First-principles data

Q: What does ωB97M-V//ωB97X-D3(BJ) give for gaseous Mo(NMe2)3 (name: tris(dimethylamido)molybdenum)?
A: The change in electronic energy from quartet to doublet is 0.44 eV.

Task: estimate the r2SCAN-D4//ωB97X-D3(BJ) result for gaseous NiS⁺ (quartet, cation of: nickel monosulfide) (remark: the doublet is spin-contaminated, so the true gap may differ much).
Answer: change in electronic energy from quartet to doublet 0.21 eV

Q: What does r2SCAN-D4//ωB97X-D3(BJ) give for gaseous NiF3 (name: nickel trifluoride)?
A: The change in electronic energy from quartet to doublet is 0.39 eV.

Q: What does r2SCAN-D4//ωB97X-D3(BJ) give for gaseous RhF2(NH2)⁺ (quartet, cation of: amidodifluororhodium) (remark: the doublet is spin-contaminated, so the true gap may differ much; a ground state's spin is unsure)?
A: The change in electronic energy from quartet to doublet is 0.20 eV.

Task: estimate the B2GP-PLYP-D3(BJ)//ωB97X-D3(BJ) result for gaseous WF3 (name: tungsten trifluoride) (remark: the doublet is spin-contaminated, so the true gap may differ much; a ground state's spin is unsure).
Answer: change in electronic energy from quartet to doublet 0.24 eV

Task: estimate the ωB97M-V//ωB97X-D3(BJ) result for gaseous MoCl(CO)2 (name: dicarbonylchloromolybdenum) (remark: a ground state's spin is unsure).
Answer: change in electronic energy from quartet to doublet 0.17 eV

Task: estimate the PBE0-D3(BJ)//ωB97X-D3(BJ) result for gaseous MoS2⁻ (quartet, anion of: molybdenum disulfide) (remark: the doublet is spin-contaminated, so the true gap may differ much).
Answer: change in electronic energy from quartet to doublet 0.62 eV

Q: What does PBE0-D3(BJ)//ωB97X-D3(BJ) give for gaseous Ru(C6H6)⁻ (quartet, anion of: (benzene)ruthenium) (remark: the doublet is spin-contaminated, so the true gap may differ much)?
A: The change in electronic energy from quartet to doublet is 0.35 eV.

Q: What does B2GP-PLYP-D3(BJ)//ωB97X-D3(BJ) give for gaseous WClBr3⁻ (quartet, anion of: tribromochlorotungsten) (remark: the doublet is spin-contaminated, so the true gap may differ much)?
A: The change in electronic energy from quartet to doublet is 0.36 eV.

Q: What does r2SCAN-D4//ωB97X-D3(BJ) give for gaseous RhFCl2⁻ (quartet, anion of: dichlorofluororhodium) (remark: a ground state's spin is unsure)?
A: The change in electronic energy from quartet to doublet is 0.02 eV.

Task: estimate the PBE0-D3(BJ)//ωB97X-D3(BJ) result for gaseous Ru(OMe) (name: methoxoruthenium) (remark: the doublet is spin-contaminated, so the true gap may differ much).
Answer: change in electronic energy from quartet to doublet 0.55 eV

Task: estimate the ωB97M-V//ωB97X-D3(BJ) result for gaseous NbCl2 (name: niobium dichloride) (remark: the doublet is spin-contaminated, so the true gap may differ much).
Answer: change in electronic energy from quartet to doublet 0.52 eV

Task: estimate the r2SCAN-D4//ωB97X-D3(BJ) result for gaseous MoH2Cl2⁺ (quartet, rearranged, cation of: dichlorodihydridomolybdenum) (remark: a ground state's spin is unsure).
Answer: change in electronic energy from quartet to doublet -0.07 eV

Q: What does B2GP-PLYP-D3(BJ)//ωB97X-D3(BJ) give for gaseous ReO2 (name: rhenium dioxide) (remark: the doublet is spin-contaminated, so the true gap may differ much)?
A: The change in electronic energy from quartet to doublet is 0.21 eV.

Task: estimate the B2GP-PLYP-D3(BJ)//ωB97X-D3(BJ) result for gaseous MoCl3(NEt2)⁻ (quartet, anion of: trichloro(diethylamido)molybdenum).
Answer: change in electronic energy from quartet to doublet 0.51 eV

Q: What does r2SCAN-D4//ωB97X-D3(BJ) give for gaseous IrH⁺ (quartet, cation of: iridium monohydride) (remark: the doublet is spin-contaminated, so the true gap may differ much)?
A: The change in electronic energy from quartet to doublet is 0.45 eV.

Task: estimate the PBE0-D3(BJ)//ωB97X-D3(BJ) result for gaseous Mo(EtCp)(NO)⁻ (quartet, anion of: (ethylcyclopentadienyl)(nitrosyl)molybdenum) (remark: the doublet is spin-contaminated, so the true gap may differ much).
Answer: change in electronic energy from quartet to doublet 0.41 eV

Task: estimate the PBE0-D3(BJ)//ωB97X-D3(BJ) result for gaseous RhI2 (name: rhodium diiodide) (remark: a ground state's spin is unsure).
Answer: change in electronic energy from quartet to doublet 0.15 eV

Q: What does r2SCAN-D4//ωB97X-D3(BJ) give for gaseous MoClBr3⁻ (quartet, anion of: tribromochloromolybdenum) (remark: the doublet is spin-contaminated, so the true gap may differ much)?
A: The change in electronic energy from quartet to doublet is 0.51 eV.

Q: What does B2GP-PLYP-D3(BJ)//ωB97X-D3(BJ) give for gaseous Ru(O2CH)2⁺ (quartet, cation of: bis(formato)ruthenium)?
A: The change in electronic energy from quartet to doublet is 0.29 eV.

Q: What does r2SCAN-D4//ωB97X-D3(BJ) give for gaseous CoO(OH)2 (name: dihydroxooxocobalt) (remark: the doublet is spin-contaminated, so the true gap may differ much)?
A: The change in electronic energy from quartet to doublet is 0.77 eV.

Task: estimate the PBE0-D3(BJ)//ωB97X-D3(BJ) result for gaseous WFCl2 (name: dichlorofluorotungsten) (remark: the doublet is spin-contaminated, so the true gap may differ much).
Answer: change in electronic energy from quartet to doublet 0.43 eV

Task: estimate the PBE0-D3(BJ)//ωB97X-D3(BJ) result for gaseous WSF (name: fluorosulfidotungsten) (remark: the doublet is spin-contaminated, so the true gap may differ much).
Answer: change in electronic energy from quartet to doublet 0.55 eV

Q: What does r2SCAN-D4//ωB97X-D3(BJ) give for gaseous PtF2⁺ (quartet, cation of: platinum difluoride) (remark: the doublet is spin-contaminated, so the true gap may differ much)?
A: The change in electronic energy from quartet to doublet is 0.12 eV.